Calculated properties

Task: estimate the r²SCAN+rVV10 result for a surface Mo atom (bonded to 10 Mo, and to N of the adsorbate; 0.1 Å above the adsorbate-free surface's top heavy atom) beside intact adsorbed HNEtMe on clean Mo(110) (at a coverage of 0.89/nm²).
Answer: shortest Mo–Mo bond length 2.72 Å, longest Mo-Mo bond distance 3.17 Å and Mo–N bond length to the adsorbate 2.34 Å